Computed values

the surface reaction SiH4_ads → SiH3_ads + H_ads on Mo(110) with 8.9 × 10¹⁴ cm⁻² of preadsorbed Cl (1.12 nm² of surface per periodic cell) was studied in RPBE//rev-vdW-DF2 (remark: the layer rearranges into a higher form than its reference, and a lower one may exist; the barrier may be far too high, as the top wasn't joined to the reactant; getting through the layer probably has a higher barrier; no saddle, as the path falls straight to the products), where its energy of the highest point on the proposed reaction path with respect to the isolated adsorbed products equals 0.19 eV and its maximum energy along the proposed reaction path, relative to the gas-phase reactant equals 1.40 eV.
Within r²SCAN+rVV10//rev-vdW-DF2, the surface reaction SiH4_ads → SiH3_ads + H_ads on Rh(111) with 4.0 × 10¹⁴ cm⁻² of preadsorbed Cl (1.01 nm² of surface per periodic cell) (remark: the same calculation in rev-vdW-DF2 missed its lab check on clean surfaces' barriers; an adsorbed state may be short-lived; no saddle was found on the path; the slab's lower magnetic state isn't used; further bonds break past the saddle) is found to have an energy of the highest point on the proposed reaction path with respect to the isolated adsorbed products of 2.22 eV.
Within optB88-vdW//rev-vdW-DF2, the reaction O2* → 2 O* on Ru(0001) precovered with 2.0 tmm per nm² (1.02 nm² cell, tmm: trimethylenemethane) (remark: the same calculation in rev-vdW-DF2 missed its lab check on clean surfaces' barriers; no saddle, as the path falls straight to the products; the top lies below the separated reactants or products) is found to have an energy of the highest point on the proposed reaction path with respect to the isolated adsorbed products of 3.47 eV.
Within optB88-vdW//rev-vdW-DF2, the decomposition of AlH(CH3)2F* to Al(CH3)2F* + H* over aluminum-terminated RuAl(100) with preadsorbed fluorine (13.0 atoms/nm²) (1.07 nm² of surface per periodic cell) (remark: the same calculation in rev-vdW-DF2 missed its lab check on clean surfaces' barriers; the layer rearranges into a higher form than its reference, and a lower one may exist; an adsorbed state may be short-lived; the surface itself rearranges; no saddle, and the path may rise further) is found to have an energy of the highest point on the proposed reaction path with respect to the isolated adsorbed products of 0.14 eV.
the reaction NiCl* → Ni* + Cl* on Al/Ni-terminated NiAl(110) precovered with 7.5 AlCl per nm² (0.94 nm² of surface per periodic cell) was studied in r²SCAN+rVV10//rev-vdW-DF2 (remark: the same calculation in rev-vdW-DF2 missed its lab check on clean surfaces' barriers; the layer rearranges into a higher form than its reference, and a lower one may exist; an adsorbed state may be short-lived; the barrier may be far too high, as the top wasn't joined to the reactant; no saddle, as the path falls straight to the products), where its energy of the highest point on the proposed reaction path with respect to the isolated adsorbed products equals 1.51 eV.
the reaction Co(CH2CHCH2)* → Co* + CH2CHCH2* on Co/Si-terminated CoSi(100) precovered with 8.5 SiCl per nm² (1.17 nm² of surface per periodic cell) was studied in RPBE//rev-vdW-DF2 (remark: the layer rearranges into a higher form than its reference, and a lower one may exist; the program warned about an electronic state; an adsorbed state may be short-lived; the search may have missed a lower arrangement of the layer; a lower path may have been missed; no saddle, and the path may rise further), where its energy of the highest point on the proposed reaction path with respect to the isolated adsorbed products equals 1.67 eV.
the splitting of surface-bound Si2H6 into surface-bound SiH3SiH2 and one hydrogen adatom on the Si termination of C54-TiSi2(111) precovered with CH3CH(CH3)O at an areal density of 4.4 nm⁻² (1.36 nm² of surface per periodic cell) was studied in r²SCAN+rVV10//rev-vdW-DF2 (remark: the same calculation in rev-vdW-DF2 missed its lab check on clean surfaces' barriers; the surface itself rearranges; the layer rearranges into a higher form than its reference, and a lower one may exist; an adsorbed state may be short-lived; the layer has a lower arrangement that the search missed; counts from the reactant's rearranged layer; the top may be too high, as its layer is in a higher form than the reactant's; the search may have missed a lower arrangement of the layer; the barrier may be far too high, as the top wasn't joined to the reactant; no saddle, as the path falls straight to the products; further bonds break past the saddle), where its energy of the highest point on the proposed reaction path with respect to the isolated adsorbed products equals 0.39 eV.